DFT-r2SCAN run on LaCo in P63/mmc, -1% biaxial strain in the (0001) plane finished: density of electronic states g(E) within roughly 0.2 eV on either side of the Fermi level = 0.583 states/eV per atom, average vF = 4.468 10⁵ m/s, spin polarisation of the electronic states near the Fermi level = 16.25 %, maximum site-projected spin moment = 1.169 μ_B